Simulation summary

Formula	Case	Method	Remark	Result
bilayer of MoSiGeN4 (N-Si-N-Mo-N-Ge-N from the bottom) on MoSi2N4 midway between AbBcBbA BcCaCcB and AbBcBbA CaAbAaC stacking	stacking sequence read from the bottom up, capital letters denote anions, lattice-matched by strain	rev-vdW-DF2	not checked against measurements	relative energy with respect to AbBcBbA BcCaCcB stacking 12.20 meV per unit cell; distance from the top atomic plane of the lower layer to the bottom atomic plane of the upper layer 3.077 Å; dipole potential step (upper vacuum relative to lower vacuum) -572.8 mV
parallel bilayer of MoSi2N4 in AbBcBbA AbBcBbA stacking	biaxial strain ε = -4%, site order: bottom to top, uppercase = anion	r²SCAN+rVV10	not checked against measurements	relative energy with respect to AbBcBbA BcCaCcB stacking 50.63 meV per unit cell; distance from the top atomic plane of the lower layer to the bottom atomic plane of the upper layer 3.392 Å